{"formula": "short-circuited TaN(111)/Hf₀.₅Zr₀.₅O₂(001)/TaN(111) capacitor with a polar Pca2_1 film and Ta-terminated electrodes", "case": "8 cation planes thick, ordered alloy, rock-salt TaN strained to fit the film, abrupt single-domain model, polarization counted from cubic fluorite, with 1 O removed for each outermost cation at its top interface, polarized away from the top interface, at the interface that the polarization points away from", "xc": "r²SCAN+rVV10", "remark": "not checked against measurements", "interfacial Zr–Ta contact density (Zr in the film, Ta in the electrode) [per nm²]": 13.9, "shortest contact distance between film Zr and electrode Ta atoms [Å]": 2.96, "mean interfacial bond length between film Zr and electrode Ta [Å]": 3.35, "interfacial Hf–Ta contact density (Hf in the film, Ta in the electrode) [per nm²]": 13.9, "shortest contact distance between film Hf and electrode Ta atoms [Å]": 2.98, "mean interfacial bond length between film Hf and electrode Ta [Å]": 3.38}